DFT results

| Crystal | Symmetry | Theory | Reflectance (450 nm) [%] | Reflectance (550 nm) [%] | Reflectance (633 nm) [%] | Reflectance (650 nm) [%] |
|---|---|---|---|---|---|---|
| Ag15In4Ga | No. 123 | r2SCAN | 68 | 86 | 87 | 87 |
| Rh5Ga6 | No. 71 | r2SCAN | 44 | 48 | 58 | 58 |
| SrYIn4O8 | No. 160 | r2SCAN | 8 | 4 | 9 | 12 |
| Ca2GaGe3 | Fmmm | r2SCAN | 50 | 45 | 43 | 44 |